V3Fe5 [R32] was studied in GGA-PBEsol (remark: doubtful), where its elastic constant C13 equals 149.6 GPa, its elastic constant C33 equals 358.4 GPa, its elastic constant C44 equals 122.9 GPa, its largest spin moment on one atom equals 1.520 μB, its Poisson's ratio (Hill average) equals 0.281 and its longitudinal speed of sound in a polycrystal equals 6.770 km/s.
MnTi2B6 [R-3m] was studied in GGA-PBEsol, where its elastic constant C13 equals 107.6 GPa, its elastic constant C33 equals 391.7 GPa, its elastic constant C44 equals 201.7 GPa, its largest spin moment on one atom equals 1.999 μB, its Poisson's ratio (Hill average) equals 0.161 and its longitudinal speed of sound in a polycrystal equals 10.43 km/s.